crystal  space group  system  method  remark  result
Ag2MgGeS4  I-4  (001) surface  DFT-r2SCAN  -  surface energy 0.56 J/m2
α-As2Te3  C2/m  temperature: 600, bands: hse06, doping: 19  Boltzmann transport at a constant relaxation time (r2SCAN's bands fitted to HSE06's, with spin-orbit coupling)  -  Seebeck coefficient with 10¹⁹ electrons per cm³ at 600 K from the bands alone -305 μV/K; conductivity mass with 10¹⁹ electrons per cm³ at 600 K 0.20 mₑ; complexity factor with 10¹⁹ electrons per cm³ at 600 K 4.3; peak power factor with electrons at 600 K for 10 fs 27.5 μW/(cm K²); peak power factor with electrons at 600 K for 10 fs along the best axis 37.5 μW/(cm K²); ratio of the best axis's peak power factor with electrons at 600 K to the worst axis's at that doping 2.7
Li6Sr2Mg  P-3m1  -  G0W0 from r2SCAN  -  lifetime of electrons at 2 eV by G0W0 2.7 fs; inelastic mean free path of electrons at 2 eV by G0W0 1.2 nm; inelastic mean free path of electrons at 5 eV by G0W0 0.3 nm; lifetime of holes at 2 eV by G0W0 1.8 fs; inelastic mean free path of holes at 2 eV by G0W0 0.8 nm
Ho₃Cu₃Sb₄ (holmium copper antimonide)  I4̄3d, no. 220  -  DFT-r2SCAN  4f moments left out  net magnetic moment 0.00 μB/atom